Formula  Symmetry  Case  Method  Defect bond length d_Li-O (shortest) [Å]
β-Ga2O3  C2/m  interstitial Li, charge +1, Cs symmetry  PBEsol at r2SCAN's lattice  1.745